Simulation summary

In₂Zr, (001) thin film, ~14 Å thick, outermost In replaced by Zn by HSE06 -> calculated bandgap 0.00 eV
ordered RuGe₀.₂₅Si₀.₇₅ (P4/mmm) by PBEsol -> cell volume per atom 12.6 Å³/atom
DyTi2Ga4 (I4/mmm) by PBEsol -> cell parameter a 6.677 Å, c 5.382 Å, calculated density 7.433 g/cm3, average nearest-neighbour interatomic distance 2.682 Å, Ga–neighbour distance averaged over the 9 closest atoms 2.769 Å [lab value: a = 6.717, c = 5.482 Å (YbMo2Al4 type)]
Cu₄La₄AsP₃ (Imm2) by PBEsol -> electronic DOS in a window of about ±0.4 eV centered on the Fermi energy 0.613 states/eV per atom, ΔE_mix vs. P63/mmc LaCuP and P63/mmc LaCuAs 2.793 meV/atom
Au₄Pd₃ (Immm), (010)-oriented surface, 3.9 Å slab by PBEsol -> electronic DOS in a window of about ±0.2 eV centered on the Fermi energy 0.810 states/eV per atom
Fe4Pd2Pt3 (Fmm2) by r2SCAN+rVV10 -> electronic DOS in a window of about ±0.4 eV centered on the Fermi energy 0.705 states/eV per atom, spin polarization near the Fermi level -51.85 %
Pt3Ag5 (Cmmm) by LDA (remark: doubtful: it includes the strain energy of another functional's geometry) -> E_f 0.06 eV atom⁻¹
MoVTaC₂ (R3m), (112̄0)-oriented surface, 9.1 Å slab by HISS+SOC -> calculated bandgap 0.00 eV
NiY₆Sb₂ (P6̄2m), neutral interstitial Y (Yᵢ), relative to the pure elements, supercell of 27 atoms by LDA (remark: doubtful: it includes the strain energy of another functional's geometry) -> formation energy 1.15 eV
Pd₂CeSi₂, (100) thin film, ~8 Å thick, outermost Ce replaced by Sr by r2SCAN (remark: doubtful) -> spin polarization near the Fermi level 17.96 %
TiNb₃Hf₃C₇ (Cm), neutral vacancy on the C sublattice (V_{C}) (site 2 of 7), relative to the pure elements, supercell of 42 atoms by r2SCAN -> formation energy -0.03 eV
Pd₃S₈ (R3̄), N at the S position (N_{S}) (4-fold site), sublattice concentration 1/24 by PBEsol -> substitutional energy 1.44 eV
PtV₃Zr₂ (P6₃/mmc), (101̄0)-oriented surface, 13.2 Å slab by HSE06 (remark: doubtful: it includes the strain energy of another functional's geometry) -> surface energy per unit area 2.43 J/m^2
CaAuBi2 (I4/mmm), (100) surface, 4.7 Å film by PBEsol -> vacuum work function 3.86 eV
In₃Te₄ (R3̄m), Gd at the In position (Gd_{In}) (site 1 of 2), sublattice concentration 1/12 by HSE06+D3(BJ) -> cell spin magnetic moment 7.142 μB, maximum site-projected spin moment 7.091 μB
Ba4Pt4In2SnPbGe8 (I4mm) by HSEsol -> electronic DOS in a window of about ±0.4 eV centered on the Fermi energy 0.282 states/eV per atom, ΔE_mix vs. P4mm Ba₂Pt₂InSnGe₄ and P4mm Ba₂Pt₂InPbGe₄ 0.231 meV/atom